Calculated properties

- zinc-blende InP in F-43m, Ti on In's site, net spin 0 μB at charge +1 and 1 μB at charge 0: DD-r2SCAN transition level above valence band (+1/0) 0.73 eV, transition level below conduction band (+1/0) 0.75 eV; vs expt.: InP (F-43m): defect level below the conduction band 0.63 eV (for Ti, donor, substitutional, DLTS), defect level below the conduction band 0.62 eV (for Ti, donor, Ti4+/Ti3+, temperature-dependent Hall effect)
- diamond cubic Si in Fd-3m, As on Si's site next to Te on Si's site, net spin 1 μB at charge +2 and 0 μB at charge +1: DD-r2SCAN (remark: it has rearranged away from the named sites; the pair isn't bound at some charges) transition level above valence band (+2/+1) 0.09 eV, transition level below conduction band (+2/+1) 1.06 eV
- theta-Al$_2$O$_3$, vacant Al site (Va$_\text{Al}$), Al site with 4 O ligands, mean bond length 1.77 Å, net spin moment 1 μB when the charge is -2 and 0 μB when it is -3: DFT-HSE06 (remark: an unsure charge correction) transition level above valence band (-2/-3) 2.41 eV, transition level below conduction band (-2/-3) 4.17 eV
- beta-Si$_3$N$_4$, Hf dopant on a Si site paired with a Mg dopant on a Si site (Hf$_\text{Si}$–Mg$_\text{Si}$), total magnetic moment 1 μB for q = +1 and 0 μB for q = 0, metastable configuration at q = 0: DFT-HSE06 transition level above valence band (+1/0) 0.21 eV, transition level below conduction band (+1/0) 5.56 eV
- 3C-SiC, B dopant on a Si site paired with a vacant Si site (B$_\text{Si}$–Va$_\text{Si}$), most favourable atomic arrangement for each defect charge: DFT-HSE06 (remark: the spin is unsure; the pair may not be bound; not checked against measurements) transition level above valence band (-1/-2) 1.85 eV, pressure coefficient of the transition level's height above the valence band (-1/-2) -2 meV/GPa, pressure coefficient of the transition level's depth below the conduction band (-1/-2) 0 meV/GPa
- rutile GeO2 in P42/mnm, interstitial Ag: G0W0@r2SCAN + r2SCAN relaxation energies (remark: a lower state may be missing; less sure for a partly filled d or f shell; the host's gap may be too narrow; not converged with the cell's size; not checked against measurements) transition level above valence band (+2/+1) 1.67 eV
- cubic BAs, Mn dopant on a B site (Mn$_\text{B}$), total spin moment of 3 μB in the +1 charge state and 4 μB in the 0 charge state: DFT-r2SCAN (remark: may be a broken-symmetry spin state; this method missed its lab check) transition level above valence band (+1/0) 0.04 eV, transition level below conduction band (+1/0) 1.34 eV
- one Cd interstitial in porous carbon-doped oxide (SiCOH) with a methyl-to-Si ratio of 2/3, average of the lowest-energy sites of the cells: PBEsol on r2SCAN geometries (remark: not checked against measurements; the glass is a bond-switching model) transition level above valence band (+2/+1) 1.38 eV, transition level above valence band (+1/0) 1.56 eV
- baddeleyite-type HfO$_2$, Nb dopant on a Hf site paired with H at an interstitial site (Nb$_\text{Hf}$–H$_\text{i}$), total spin moment of 0 μB in the 0 charge state and 1 μB in the -1 charge state: DD-r2SCAN transition level above valence band (0/-1) 4.64 eV, transition level below conduction band (0/-1) 1.94 eV
- MgZn3Se4 in P-43m, Cu on Mg's site, an ordered alloy: DFT-HSE06 (remark: less sure for a partly filled d or f shell; the host's gap may be too narrow; this method missed its lab check) transition level above valence band (0/-1) 0.87 eV, transition level below conduction band (0/-1) 1.76 eV
- monoclinic ZrO$_2$ in P2$_1$/c, no. 14, Ir dopant on a Zr site (Ir$_\text{Zr}$), total spin moment of 1 μB in the -2 charge state and 0 μB in the -3 charge state: DD-r2SCAN (remark: one charge is never the lowest (negative U)) transition level above valence band (-2/-3) 4.40 eV, transition level below conduction band (-2/-3) 1.61 eV
- Ge, substitutional Ga impurity paired with a substitutional In impurity (Ga$_\text{Ge}$–In$_\text{Ge}$), total spin moment of 0 μB in the 0 charge state and 1 μB in the -1 charge state: DFT-HSE06 (remark: the pair isn't bound at some charges) transition level above valence band (0/-1) 0.15 eV, transition level below conduction band (0/-1) 0.64 eV
- Zn$_4$SeS$_3$ in P$\bar{4}$3m, no. 215, Sn dopant on a S site (Sn$_\text{S}$), chemically ordered alloy: DD-RSH-CAM transition level above valence band (0/-1) 2.67 eV, transition level below conduction band (0/-1) 1.04 eV, transition level above valence band (-1/-2) 3.28 eV, transition level below conduction band (-1/-2) 0.43 eV
- diamond (C), substitutional Se impurity (Se$_\text{C}$), total magnetic moment 1 μB for q = -1 and 0 μB for q = -2, metastable configuration at q = -1: HISS (remark: this method missed its lab check) transition level above valence band (-1/-2) 5.50 eV, transition level below conduction band (-1/-2) 0.52 eV
- AlN, Zn dopant on an Al site paired with a Zn dopant on an Al site (Zn$_\text{Al}$–Zn$_\text{Al}$), most favourable atomic arrangement for each defect charge: DD-r2SCAN (remark: the spin is unsure; its two charges lie on unlike sites or axes; not checked against measurements) transition level above valence band (+1/0) 0.69 eV, pressure coefficient of the transition level's height above the valence band (+1/0) 2 meV/GPa, pressure coefficient of the transition level's depth below the conduction band (+1/0) 42 meV/GPa
- rhombohedral AlLaO$_3$ in R$\bar{3}$c, no. 167, Gd dopant on an Al site (Gd$_\text{Al}$): DD-RSH-CAM (remark: r2SCAN misplaces the host's 4f levels; the host's gap may be too wide) transition level above valence band (+1/0) 1.20 eV, transition level below conduction band (+1/0) 5.22 eV